Computed values

When an unsupported 4-cation-layer (101) slab cleaved from ferroelectric o-ZrO2 (Pca21) (c-axis polarization, per 37 Å² cell: 1 extra F⁻ on the positive side, 1 F in place of O on the negative side) is calculated with HSE06 on r2SCAN+rVV10 geometries (remark: not checked against measurements), the surface energy (mean of both faces, relative to the crystal and free HF and H2O at 0 K) is 0.9 J/m², the energy relative to the bulk monoclinic (P21/c) phase and free HF and H2O at 0 K is 578.9 meV per cation, the energy of the crystal that it was cut from relative to the bulk monoclinic (P21/c) phase is 62.7 meV per cation, the energy change from the bare film (per pair of charges put on the faces, taking up HF and giving off H2O, negative if favorable) is -3.359 eV, the vacuum level at the polarization's positive face minus that at its negative face is -0.70 eV and the change in ionisation energy from the bare film (from the bulk band edge, mean of both faces) is 1.23 eV.